Crystal, Space group, Case, Method, Result
AlInCdO₄, "R3m, #160", -1% uniaxial strain along [0001], MACE-MPA-0 (machine-learned potential), E_strain 0.779 meV atom⁻¹; uniaxial stress (tension positive) -1.965 GPa
Ni₃Co₃Fe₂, "P4mm, #99", +4.5% biaxial strain in the (110) plane, EAM (force field), "E_strain 38.13 meV atom⁻¹; average in-plane normal stress (+ tensile, − compressive) 11.10 GPa"
ZnCdMgO₃, "Cm, #8", +3% shear strain between [010] and [001], SevenNet-l3i5 (machine-learned potential), E_strain 2.005 meV atom⁻¹; shearing stress (τ) 1.556 GPa
Ru₅Si₃, "Pbam, #55", -1.2% uniaxial strain along [001], PET-OMat-S (machine-learned potential), E_strain 1.631 meV atom⁻¹; uniaxial stress (tension positive) -3.282 GPa